First-principles data

SrRuO₃ (monostrontium ruthenate) (Cmcm), neutral point defect Va_{O} (5-fold site), relative to the pure elements, supercell of 30 atoms; PBE; defect formation energy 3.72 eV
TiNbRu4Al2 (R-3m), neutral Ru-on-Al antisite, 32-atom cell, from the pure elements; r2SCAN+SOC (remark: doubtful: it includes the strain energy of another functional's geometry); defect formation energy 2.74 eV
L12-ordered PtFe₃, neutral point defect Va_{Pt}, Fe-rich limit, 32-atom supercell; MACE-MPA-0 (machine-learned potential); defect formation energy 2.40 eV
Zn₃CdMg₂O₆ (R3), neutral point defect Va_{Mg} (site 2 of 2), relative to the pure elements, supercell of 24 atoms; PET-OMat-S+D3(BJ) (machine-learned potential); defect formation energy 8.67 eV
ordered CdAs₀.₅P₁.₅ (C2), neutral point defect As_{Cd}, relative to the pure elements, supercell of 24 atoms; vdW-DF-C09 (remark: doubtful: it includes the strain energy of another functional's geometry); defect formation energy 1.73 eV
Sn3Ge5Si4 (P3m1), neutral Sn vacancy (next to 3 Ge and 1 Si), 36-atom cell, from the pure elements; WC (remark: doubtful: it includes the strain energy of another functional's geometry); defect formation energy 0.28 eV
zinc-blende indium(III) phosphide, neutral point defect P_{In}, In-rich limit, 32-atom supercell; PBE; defect formation energy 2.79 eV
ordered In₀.₅Ga₀.₅N (R3m), neutral point defect Inᵢ, relative to the pure elements, supercell of 28 atoms; PBEsol+D3(BJ) (remark: doubtful: it includes the strain energy of another functional's geometry); defect formation energy 4.70 eV
Cs3As5O9 (P31m), neutral As vacancy (site 2 of 2), 34-atom cell, from the pure elements; PBE (remark: doubtful); defect formation energy 4.48 eV
CoFeTaSc (P4mm), neutral point defect Co_{Ta}, relative to the pure elements, supercell of 32 atoms; r2SCAN (remark: doubtful: it includes the strain energy of another functional's geometry); defect formation energy 1.40 eV
YSc2InN4 (R3m), neutral Y vacancy, 32-atom cell, from the pure elements; MACE-MPA-0 (machine-learned potential); defect formation energy 5.82 eV
MgGeO₃ (magnesium metagermanate) (P1), neutral point defect Va_{O} (site 3 of 6), relative to the pure elements, supercell of 30 atoms; revPBE+D3(BJ) (remark: doubtful: it includes the strain energy of another functional's geometry); defect formation energy 3.40 eV
A-type lanthanum(III) oxide, neutral point defect Va_{O} (6-fold site), O-rich limit, 30-atom supercell; SevenNet-0 (machine-learned potential); defect formation energy 5.99 eV
TaNbN2 (P-6m2), neutral Nb vacancy, 36-atom cell, from the pure elements; PBE (remark: doubtful: it includes the strain energy of another functional's geometry); defect formation energy 3.23 eV
Zn₃Cd₃Se₂Te₄ (P3m1), neutral point defect Va_{Se} (next to 3 Cd and 1 Zn), relative to the pure elements, supercell of 36 atoms; PBEsol; defect formation energy 2.83 eV
body-centered cubic niobium metal, neutral point defect Nᵢ, relative to the pure elements, supercell of 32 atoms; PBE; defect formation energy -2.54 eV